LAK on r2SCAN geometries predicts that the nearest metal to an H on metal at interstitial H (charge -1) in a-InGaZnO (In:Ga:Zn = 2:3:1) (remark: such values missed their lab check, which had only other elements; a learned potential made the glass; some sites aren't minima in HSE06; some sites include a lasting rearrangement of the glass; most sites probably have a lower form) has an average magnitude of C_Q = e²qQ/h for ¹¹⁵In over 11 sites where the species is In of 272 MHz, a ¹¹⁵In nuclear quadrupole coupling constant C_Q (absolute value, minimum over 11 indium sites) of 127 MHz, a ¹¹⁵In quadrupole coupling e²qQ/h (C_Q), largest magnitude among 11 sites occupied by In of 403 MHz, a standard deviation (1σ) of the magnitude of the ¹¹⁵In quadrupolar coupling constant C_Q over 11 In sites of 84 MHz, a ⟨abs(C_Q)⟩ of ¹¹⁵In over 5 sites bonded to 4 O and 1 H of 284 MHz and a ⟨abs(C_Q)⟩ of ¹¹⁵In over 6 sites bonded to 5 O and 1 H of 261 MHz.

LAK on r2SCAN geometries predicts that the metal atom (of those within 4 Å) whose 1s level changes most at interstitial H (charge +1) in amorphous InGaO_x (In/Ga = 2/1) (remark: such values missed their lab check, which had only other elements; a learned potential made the glass; some sites include a lasting rearrangement of the glass) has an average magnitude of C_Q = e²qQ/h for ¹¹⁵In over 19 sites where the species is In of 213 MHz, a ¹¹⁵In nuclear quadrupole coupling constant C_Q (absolute value, minimum over 19 indium sites) of 53 MHz, a ¹¹⁵In quadrupole coupling e²qQ/h (C_Q), largest magnitude among 19 sites occupied by In of 356 MHz, a standard deviation (1σ) of the magnitude of the ¹¹⁵In quadrupolar coupling constant C_Q over 19 In sites of 85 MHz, a mean magnitude of the ¹¹⁵In quadrupolar coupling constant C_Q over the 5 sites coordinated by 5 O of 263 MHz and a mean magnitude of the ¹¹⁵In quadrupolar coupling constant C_Q over the 14 sites coordinated by 6 O of 195 MHz.